First-principles data

Q: What does r2SCAN give for ZnRhW [P4/nmm, no. 129]?
A: The calculated Eg^SOC is 0.00 eV.

Task: estimate the HSE06 result for BiInPt₆ [P4/mmm, no. 123].
Answer: calculated Eg^SOC 0.00 eV

Q: What does r2SCAN give for Ir₅Co₄Ta₄ [I4/m, no. 87]?
A: The calculated Eg^SOC is 0.00 eV.

Q: What does r2SCAN give for Bi₃Rh₄MgSr₂ [P4̄m2, no. 115]?
A: The calculated Eg^SOC is 0.00 eV.

Task: estimate the r2SCAN result for SnSc₄C₂As [P6̄m2, no. 187].
Answer: calculated Eg^SOC 0.00 eV

Task: estimate the r2SCAN result for Al₂PtIrCo₂Mn₂ [P4̄m2, no. 115].
Answer: calculated Eg^SOC 0.00 eV

Q: What does r2SCAN give for Ir₂Rh₃ [P2₁/m, no. 11]?
A: The calculated Eg^SOC is 0.00 eV.

Q: What does HSE06 give for OsCoKP₂ [I4̄m2, no. 119]?
A: The calculated Eg^SOC is 0.00 eV.

Q: What does r2SCAN give for HfZrCo2 [Fm-3m]?
A: The calculated Eg^SOC is 0.00 eV.

Q: What does r2SCAN give for Pd4Pt3Ag [C2/m]?
A: The calculated Eg^SOC is 0.00 eV.

Task: estimate the r2SCAN result for ZnZrSb₂ [Amm2, no. 38].
Answer: calculated Eg^SOC 0.00 eV

Task: estimate the r2SCAN result for Ir₂Zr₇Te₂ [Imm2, no. 44].
Answer: calculated Eg^SOC 0.00 eV